{"formula": "aqueous Si-O scission with HF as the etching species (Si(OH)₃-OSi(OH)₃ cluster for SiO₂)", "case": "etchant 1 mol dm⁻³, 1 additional explicit solvent water, associative mechanism", "xc": "ωB97M-V/SMD//B3LYP-D4", "remark": "this method missed its lab check", "electronic energy of the third intermediate (an adduct) with respect to the isolated reactants [kJ/mol]": -21.8, "relative electronic energy of TS4 (Si–O bond breaking, separated reactants set to zero) [kJ/mol]": -19.4, "electronic energy of the product complex relative to the isolated reactants [kJ/mol]": -50.0}
{"formula": "Si-N cleavage by aqueous HF/H₃PO₄ in a Si(CH₃)(NH₂)₂-NHSiH₃ cluster representing SiCN", "case": "3 additional explicit water molecules, 1 M preassociated etchant, associative pathway", "xc": "ωB97M-V/SMD//B3LYP-D4", "remark": "this method missed its lab check", "electronic energy of the third intermediate (an adduct) with respect to the isolated reactants [kJ/mol]": -189.8, "relative electronic energy of TS4 (Si–N bond breaking, separated reactants set to zero) [kJ/mol]": -161.9, "electronic energy of the product complex relative to the isolated reactants [kJ/mol]": -202.5}
{"formula": "aqueous cleavage of the Si-Si bond of Si(OH)F-Si on an edge of a ten-atom cage cut from silicon and capped with H, as on a (100) face (a cluster model of silicon) by acid hydrolysis with H3O⁺", "case": "extra explicit waters: 3, etchant: 1 M, mechanism: associative", "xc": "ωB97M-V/SMD//B3LYP-D4", "remark": "this method missed its lab check; probably too high, as the hydronium must stay beside the bond", "relative electronic energy of intermediate 3 (bond cleaved, new group bound to the central atom) vs. separated reactants [kJ/mol]": 41.0, "electronic energy of TS4 relative to separated reactants, 2 H transfers [kJ/mol]": 48.2, "electronic energy of the product complex relative to the isolated reactants [kJ/mol]": -112.7}
{"formula": "aqueous Si-O scission with H₃PO₄ as the etching species (SiF₃-OSiH₃ cluster for SiO₂)", "case": "etchant 1 mol dm⁻³, 1 additional explicit solvent water, associative mechanism", "xc": "ωB97M-V/SMD//B3LYP-D4", "remark": "this method missed its lab check", "electronic energy of the third intermediate (an adduct) with respect to the isolated reactants [kJ/mol]": -37.2, "relative electronic energy of the H-transfer transition state TS4 (separated reactants as zero) [kJ/mol]": -19.3, "electronic energy change from the separate reactants to the fourth intermediate (adduct) [kJ/mol]": -23.0, "relative electronic energy of the Si–O bond-breaking transition state TS5 (separated reactants as zero) [kJ/mol]": -11.7, "electronic energy of the product complex relative to the isolated reactants [kJ/mol]": -19.7}